Compound & Space group & System & Theory & Remark & Average electron effective mass [m_e] \\
\hline
In₃GaSe₂S₂ & #156 & - & DFT-LDA & - & 0.08 \\
Sc₂InAlN₄ & #8 & - & AM05 & - & 0.51 \\
LaGeAlTiO₆ & #216 & - & DFT (PBE) & - & 0.45 \\
SrPbSn₂O₆ & #123 & - & DFT (PBEsol) & - & 0.24 \\
Ca₂PbSnO₆ & #87 & pressure: 6 GPa & GLLB-SC & - & 0.32 \\
GeSi2 & C2/m & +1.5% uniaxial strain along [100] & DFT-LDA & - & 0.21 \\
HfSn2SiO8 & Cmm2 & -0.75% uniaxial strain along [010] & r2SCAN+rVV10 & - & 0.34 \\
ordered In₀.₅Sc₀.₅N & #33 & - & DFT (PBEsol) & - & 0.49 \\
Ba₂ZrTiO₆ & #123 & +2% axial strain in the [001] direction & r2SCAN meta-GGA & doubtful & 0.74 \\
Al4P3As & Amm2 & +2.4% uniaxial strain along [010], other dimensions held & DFT-LDA & doubtful & 0.31 \\
ordered AlSe₀.₇₅S₀.₂₅ & #156 & - & PBE+D3(BJ) & - & 0.48 \\
ScGaP2O8 & P-4 & +2% biaxial strain in the (001) plane & DFT (PBE) & - & 0.70 \\
ordered ZnS₀.₅Se₀.₅ & #115 & - & DFT (PBEsol) & - & 0.12 \\
ordered Ge₀.₅Si₂.₅N₄ & #6 & +0.75% (001) biaxial strain & DFT (PBE) & - & 0.46 \\
CsKSnF6 & P3m1 & - & DFT-LDA & - & 0.64 \\
ZrSnSSe3 & P3m1 & - & DFT (PBEsol) & - & 0.41 \\
KLaHf₂O₆ & #123 & - & vdW-DF & - & 1.05 \\
CdSSe4 & Pmn21 & -1.6% uniaxial strain along [100] & PBE+D3(BJ) & doubtful & 0.85 \\
ordered Hf₀.₅Ti₀.₅O₂ & #47 & -0.75% axial strain in the [010] direction & rSCAN & doubtful & 0.94 \\
Cs2Ge2Cl3Br3 & Cm & - & revPBE & doubtful: the gap is so narrow that the bands may be inverted & 0.07 \\
Al₂SiO₅ & #58 & -2.25% (001) biaxial strain & mBJ & - & 0.49 \\
HfCSi₄N₈ & #6 & - & DFT (PBEsol) & - & 0.70 \\
thiospinel ZnCo₂S₄ & - & -1.2% (110) biaxial strain & DFT (PBEsol) & doubtful & 0.58 \\
Ga5P2As3 & Imm2 & - & rSCAN & - & 0.08 \\
SnGeSi2O8 & C2 & +1.6% uniaxial strain along [100], other dimensions held & r2SCAN meta-GGA & - & 0.60 \\
cadmium iodide & - & sheet & DFT (PBEsol) & - & 0.45 \\
InScSi₂O₇ & #5 & - & DFT (PBE) & - & 0.53 \\
InGaAl₂N₄ & #6 & - & DFT (PBE) & - & 0.20 \\
ordered Sn₀.₂Si₀.₈C & #156 & - & DFT-LDA & - & 0.34 \\
NaCuNb₂O₆ & #146 & - & DFT (PBEsol) & doubtful & 1.32 \\
Ge4Se3S & Pc & - & rev-vdW-DF2 & - & 0.24 \\
ordered Sc₀.₂₅Ga₀.₇₅N & #6 & - & DFT-LDA & - & 0.21 \\